First-principles data

[PBEsol on HSE06 geometries] m-HfO2, (V_O + Ca_Hf) complex, charge -1, spin 1/2, on the O site with 3 Hf at a mean 2.08 Å, about C1 symmetry, nucleus: Ca with 6 O at 2.18 to 2.35 Å, part of the defect, 4.01 Å from the atom with the most spin (remark: the isotropic part lacks core polarization): isotropic ⁴³Ca hyperfine coupling a = -20.7 MHz, anisotropic ⁴³Ca hyperfine constant b (A∥ = a + 2b) = -2.15 MHz
[r2SCAN on HSE06 geometries] GaN, (F_i + Ca_Ga) complex, charge -1, spin 1/2, about C1 symmetry, nucleus: Ca with 1 F at 2.19 Å and 4 N at 2.22 to 2.40 Å, part of the defect, 2.4 Å from the atom with the most spin (remark: the isotropic part lacks core polarization): isotropic ⁴³Ca hyperfine coupling a = -5.14 MHz, anisotropic ⁴³Ca hyperfine constant b (A∥ = a + 2b) = -4.11 MHz